Simulation summary

crystal; space group; functional; remark; bulk modulus K [GPa]
Cd6NiPtAu4; I4/mmm; PET-OMat-S (machine-learned potential); -; 99
Ni4Au; C2/m; PBEsol; doubtful: it relaxed to a cell whose proportions differ from the given one's by over 8%; 210
ordered Sn0.5Ge0.25Si0.25O2; Imm2; PBEsol; -; 208
Ta8VCr3Fe4; P4/mmm; PET-OMat-S (machine-learned potential); -; 215
RbLiTe; P4/nmm; HSE06; -; 19
LaTeO4F; C2/m; PBEsol; -; 44
As3Se2SCl3; R3; LDA; -; 35
NbW2Mo; Immm; PET-OMat-S (machine-learned potential); -; 255
Ba2Ag; I4/mmm; MACE-MPA-0 (machine-learned potential); -; 15
chalcopyrite AgAlS2; I-42d; PET-OMat-S (machine-learned potential); -; 64
LaAuPH; P3m1; PET-OMat-S+D3(BJ) (machine-learned potential); -; 91
AgZn4; I4/m; PBEsol; -; 98
Pd8Sn; I4/mmm; PBEsol; -; 195
Al2InSi3C3N3; P31m; MACE-MPA-0+D3(BJ) (machine-learned potential); -; 192
CuAgAl2S2Te2; P1; PET-OMat-S (machine-learned potential); -; 56
ordered Ba0.5Ca0.5Mg2Au3; I4/mmm; PET-OMat-S (machine-learned potential); -; 59
Ag3PdZn2Si4; C2; r²SCAN; -; 98
Sc2Ge2Se5; Cm; PET-OMat-S (machine-learned potential); -; 45
ordered Zr0.75Ti0.25As; P3m1; MACE-MPA-0 (machine-learned potential); -; 115
ordered Hg0.5Zn0.5Te; P3m1; Stillinger-Weber (force field); -; 48
HfPdCuIn; F-43m; PBEsol; -; 151
ordered Mg0.5Cd0.5Te0.75Se0.25; C2; r²SCAN; -; 41
perovskite RbCuF3; I4/mcm; PBEsol; -; 41
TiCoAl4; Amm2; MACE-MPA-0 (machine-learned potential); -; 120
Hf2Mn3Ga; P63/mmc; PBEsol; -; 196
Sr6LiMgPd6; C2/m; r²SCAN; -; 45
MgPbP2; I-42d; PET-OMat-S+D3(BJ) (machine-learned potential); -; 52
Be2SnSiSb3As; P1; r²SCAN; -; 61
Ca4MgS5; Immm; PBEsol; -; 64
Al5GaP2As4; C2; r²SCAN; -; 93
MgSc2Au; P4/mmm; PET-MAD-S 1.6 (machine-learned potential); -; 76
Li4Sr4Bi3Sb; I4mm; PET-MAD-S 1.6 (machine-learned potential); -; 30